Computed values

Q: What does DFT-r2SCAN give for a Mo dopant on a Ti site (Mo(Ti)) in rutile titania (space group P4_2/mnm) (total magnetic moment 2 μB for q = 0 and 3 μB for q = -1, metastable configuration at q = 0) (remark: the carrier changes its orbital on the way; depends on the cell's size; the host also self-traps holes; from an extrapolated curve; such barriers missed their lab check, and real ones can be far lower)?
A: The classical hole capture barrier at charge -1 from the configuration coordinate diagram is 1.05 eV.

Task: estimate the HISS result for a defect pair of a vacancy on the In sublattice and an Al dopant on a Zn site (V(In)–Al(Zn)) in IGZO (space group P2/m) (cation-ordered structure, In site coordinated by 6 O, average distance 2.19 Å, total magnetic moment 2 μB for q = 0 and 1 μB for q = -1) (remark: one charge is never the lowest (negative U); the same atoms are lower as another defect; the spin is unsure; from an extrapolated curve; such barriers missed their lab check, and real ones can be far lower).
Answer: classical electron trapping barrier from configuration-coordinate potential energy curves, defect charge 0 before capture 0.22 eV

Task: estimate the DFT-HSE06 result for C on Si's site next to Cl on C's site in 4H-SiC (space group P63mc) (on the hexagonal site of C and the quasi-cubic site of Si, net spin 0 μB at charge +1 and 1 μB at charge 0) (remark: the carrier changes its orbital on the way; depends on the cell's size; from an extrapolated curve; such barriers missed their lab check, and real ones can be far lower).
Answer: classical electron trapping barrier from configuration-coordinate potential energy curves, defect charge +1 before capture 0.00 eV

Q: What does DFT-HSE06 give for a defect pair of a vacancy on the O sublattice and a C dopant on an O site (V(O)–C(O)) in α-aluminium oxide (total magnetic moment 1 μB for q = +1 and 0 μB for q = 0, metastable configuration at q = +1) (remark: such barriers missed their lab check, and real ones can be far lower)?
A: The classical electron trapping barrier from configuration-coordinate potential energy curves, defect charge +1 before capture is 1.90 eV, the Eb (Marcus), electron capture, q = +1 is 1.63 eV, the classical hole capture barrier at charge 0 from the configuration coordinate diagram is 1.45 eV and the Marcus barrier height for hole trapping at the defect with charge 0 is 1.45 eV.

Task: estimate the DD-r2SCAN result for a N dopant on an O site (N(O)) in rutile germanium oxide (total magnetic moment 0 μB for q = +5 and 1 μB for q = +4, metastable configuration at q = +4) (remark: it has rearranged away from the named sites; the same atoms are lower as another defect; an unsure charge correction; such barriers missed their lab check, and real ones can be far lower).
Answer: classical hole capture barrier at charge +4 from the configuration coordinate diagram 0.43 eV

Task: estimate the DD-r2SCAN result for an Au dopant on a Ga site (Au(Ga)) in monoclinic gallia (Ga site, CN = 6 (O), d_avg = 2.00 Å, M = 1 μB (q = +1), 0 μB (q = 0)) (remark: the host also self-traps holes; such barriers missed their lab check, and real ones can be far lower).
Answer: classical hole capture barrier at charge 0 from the configuration coordinate diagram 0.66 eV and Marcus barrier height for hole trapping at the defect with charge 0 0.39 eV

Task: estimate the DFT-HSE06 result for an Ir dopant on a Zr site (Ir(Zr)) in monoclinic zirconium oxide (N↑ − N↓ equivalent to 4 μB at q = +3 and 3 μB at q = +2) (remark: the spin is unsure; the host also self-traps holes; such barriers missed their lab check, and real ones can be far lower).
Answer: classical hole capture barrier at charge +2 from the configuration coordinate diagram 0.15 eV

Q: What does DD-r2SCAN give for a C dopant on an O site (C(O)) in hexagonal lanthanum(III) oxide (space group P-3m1) (total magnetic moment 1 μB for q = +5 and 0 μB for q = +4, metastable configuration at q = +4) (remark: one charge is never the lowest (negative U); an unsure charge correction; the host also self-traps holes; from an extrapolated curve; such barriers missed their lab check, and real ones can be far lower)?
A: The classical hole capture barrier at charge +4 from the configuration coordinate diagram is 0.26 eV.

Task: estimate the HISS result for a defect pair of a vacancy on the Hf sublattice and a W dopant on a Hf site (V(Hf)–W(Hf)) in monoclinic hafnium dioxide (total magnetic moment 1 μB for q = +1 and 0 μB for q = 0, metastable configuration at q = 0) (remark: one charge is never the lowest (negative U); the host also self-traps holes; from an extrapolated curve; such barriers missed their lab check, and real ones can be far lower).
Answer: classical hole capture barrier at charge 0 from the configuration coordinate diagram 0.07 eV

Q: What does DFT-HSE06 give for a Te dopant on an O site (Te(O)) in zinc(II) oxide (N↑ − N↓ equivalent to 1 μB at q = +1 and 0 μB at q = 0) (remark: such barriers missed their lab check, and real ones can be far lower)?
A: The classical electron trapping barrier from configuration-coordinate potential energy curves, defect charge +1 before capture is 0.44 eV, the Eb (Marcus), electron capture, q = +1 is 0.46 eV and the Marcus barrier height for hole trapping at the defect with charge 0 is 0.03 eV.